{"formula": "ordered AlP0.25As0.75", "sg": "Amm2, #38", "xc": "DFT-PBEsol", "frequency of the lowest Γ-point optical mode (negative values denote imaginary frequencies) [cm-1]": 70.65}
{"formula": "MgZn5Se6", "sg": "P3m1, #156", "xc": "DFT (LDA)", "formation enthalpy [eV atom⁻¹]": -0.68}
{"formula": "Na2Te (sodium telluride)", "sg": "Fm-3m, #225", "xc": "DFT-PBEsol", "maximum zone-centre vibrational frequency of the computational cell [cm-1]": 203.6}
{"formula": "Nb2V2C3", "sg": "R3m, #160", "xc": "DFT-PBEsol", "formation enthalpy [eV atom⁻¹]": -0.51}
{"formula": "rock salt niobium(IV) carbide", "case": "biaxial ε_∥ = -1%, (110) plane", "xc": "DFT (r2SCAN)", "remark": "doubtful", "ρ(300 K) [μΩ cm]": 22.2, "observed": "unstrained NbC (Fm-3m): resistivity = 51.1 μΩ cm (298 K)"}
{"formula": "Co4AlIn2Ge", "sg": "Pmmm, #47", "xc": "DFT-PBEsol", "magnetization M [μ_B/atom]": 0.23}
{"formula": "YTeBr", "sg": "P4/nmm, #129", "case": "using the YTeCl cell parameters", "xc": "hybrid DFT (HSE06)", "computed electronic band gap [eV]": 1.16}
{"formula": "Lu3AlC2F4", "sg": "Cm, #8", "xc": "DFT-PBEsol", "remark": "without LO-TO splitting", "highest Γ-point phonon frequency [cm-1]": 668}
{"formula": "Zr2TiS3H3Br3", "sg": "Cm, #8", "xc": "r²SCAN+D3(BJ)", "unit-cell parameter a [angstrom]": 6.021, "b [angstrom]": 10.43, "unit cell dimension c [angstrom]": 6.870, "crystal density [g/cc]": 4.581, "average nearest-neighbor distance ⟨d_NN⟩ [angstrom]": 2.271, "lattice angle β of the conventional cell [°]": 107.0}
{"formula": "MgHg5ZnTe7", "sg": "R3m, #160", "xc": "DFT-PBEsol", "K_0 [GPa]": 42}
{"formula": "Y3PdZn2", "sg": "P4/mmm, #123", "xc": "DFT (r2SCAN)", "V/N [Å3/atom]": 22.2}
{"formula": "Be2Cd3STe4", "sg": "Imm2, #44", "case": "under 6 GPa", "xc": "DFT (r2SCAN)", "remark": "without LO-TO splitting", "highest Γ-point phonon frequency [cm-1]": 586}
{"formula": "2H-vanadium ditelluride", "sg": "P63/mmc, #194", "xc": "MS0", "magnetization M [μ_B/atom]": 0.33}
{"formula": "Cs4Sr4P2BiAs", "sg": "I4mm, #107", "xc": "mBEEF", "effective mass of electrons [m_0]": 0.27}
{"formula": "Pt8NiAu", "sg": "P4/m, #83", "xc": "hybrid DFT (HSE06)", "computed electronic band gap [eV]": 0.00}
{"formula": "KSePTe", "sg": "Cc, #9", "xc": "TASK", "remark": "doubtful", "effective mass of electrons [m_0]": 1.25}
{"formula": "Sr4ZnCdBi4", "sg": "Cm, #8", "case": "biaxial ε_∥ = +3.6%, (001) plane", "xc": "DFT (r2SCAN)", "V/N [Å3/atom]": 35.8}
{"formula": "Cu4SO3", "sg": "I-42m, #121", "xc": "MACE-MPA-0 (machine-learned potential)", "K_0 [GPa]": 114}
{"formula": "Ni2AgIn", "sg": "P4/mmm", "xc": "HSE12s", "density of states N(E) averaged over approximately E_F ± 0.2 eV [states/eV per atom]": 0.266, "VRH shear modulus G [GPa]": 47.42, "polycrystalline Young's modulus (Hill) [GPa]": 126.9, "elastic constant C11 [GPa]": 196.0, "elastic constant C12 [GPa]": 71.49, "elastic constant C13 [GPa]": 121.5}
{"formula": "Fe5Ni", "sg": "P4/mmm", "case": "-3% uniaxial strain along [001]", "xc": "HISS", "remark": "not the ground state", "magnetization M [μ_B/atom]": 2.61}
{"formula": "Ca2PtAu", "sg": "P4/mmm, #123", "xc": "TM", "formation enthalpy [eV atom⁻¹]": -0.66}
{"formula": "Hf2PdAg3", "sg": "P4mm, #99", "xc": "r²SCAN+D3(BJ)+SOC", "formation enthalpy [eV atom⁻¹]": -0.25}
{"formula": "SrPtNi", "sg": "Imma, #74", "xc": "SevenNet-0 (machine-learned potential)", "VRH shear modulus G [GPa]": 31.66, "polycrystalline Young's modulus (Hill) [GPa]": 85.75, "polycrystalline Poisson's ratio ν (Hill average)": 0.354, "polycrystalline P-wave velocity [km/s]": 3.735, "aggregate shear-wave velocity V_S [km/s]": 1.774, "θ_D^el [K]": 223.5}
{"formula": "Zr2InN MAX phase", "case": "uniaxially strained by +1.5% along [0001]", "xc": "PET-OMat-S (machine-learned potential)", "V/N [Å3/atom]": 17.8}
{"formula": "IrAl2", "sg": "Fm-3m, #225", "xc": "revTPSS", "computed electronic band gap [eV]": 0.00}
{"formula": "Au2AgCu", "sg": "Immm", "xc": "SevenNet-0 (machine-learned potential)", "remark": "without LO-TO splitting", "highest Γ-point phonon frequency [cm-1]": 152}
{"formula": "D022 niobium trialuminide", "sg": "I4/mmm, #139", "xc": "PBEsol+DMFT", "largest paramagnetic-state d-shell local moment at long times [Bohr magnetons]": 0.051, "max. d-shell μ_inst [Bohr magnetons]": 1.700, "quasi-particle mass in units of the bare band mass": 1.087}
{"formula": "Ca2HgNP", "sg": "P4/mmm, #123", "xc": "hybrid DFT (HSE06)", "density of states N(E) averaged over approximately E_F ± 0.2 eV [states/eV per atom]": 0.077, "VRH shear modulus G [GPa]": 46.81, "polycrystalline Young's modulus (Hill) [GPa]": 115.9, "elastic constant C11 [GPa]": 138.0, "elastic constant C12 [GPa]": 29.45, "elastic constant C13 [GPa]": 43.61}
{"formula": "ordered Sn0.2Si0.8", "sg": "R-3m, #166", "xc": "PBE0", "computed electronic band gap [eV]": 1.24}
{"formula": "HfFeIrIn", "sg": "F-43m, #216", "case": "biaxial ε_∥ = +1.2%, (110) plane", "xc": "DFT-PBEsol", "density of states N(E) averaged over approximately E_F ± 0.2 eV [states/eV per atom]": 0.273, "Fermi velocity averaged over the Fermi surface [10⁵ m/s]": 2.379, "strain energy E_s [meV atom⁻¹]": 5.093, "average in-plane stress (tensile positive) [GPa]": 4.194}
{"formula": "Ga2Al4N5P", "sg": "P3m1, #156", "xc": "hybrid DFT (HSE06)", "density of states N(E) averaged over approximately E_F ± 0.4 eV [states/eV per atom]": 0.031, "VRH shear modulus G [GPa]": 94.45, "polycrystalline Young's modulus (Hill) [GPa]": 239.6, "elastic constant C11 [GPa]": 304.3, "elastic constant C12 [GPa]": 110.5, "elastic constant C13 [GPa]": 94.89}
{"formula": "YSc4InN6", "sg": "Pm, #6", "xc": "DFT (r2SCAN)", "effective mass of electrons [m_0]": 0.31}